the study of doping limits (r2SCAN+rVV10, against HSE06's band edges) gives Zn2GaSe3Br in #1 a p-type Fermi level limit above E_v of 0.82 eV, an n-type pinning energy below the CBM of 0.99 eV and a min(n-type doping limit below CBM, p-type doping limit above VBM) of 0.82 eV.

r2SCAN meta-GGA gives the La2Os2Br(0001) surface in #187 (another cut) a surface energy σ of 0.4 J/m2.

DFT (PBEsol) gives LaPtInSn2 in P4/nmm a total magnetic moment per atom of 0.0 μ_B/atom.

DFT (PBE) gives BaRh2P2 in #139 a total magnetic moment per atom of 0.0 μ_B/atom.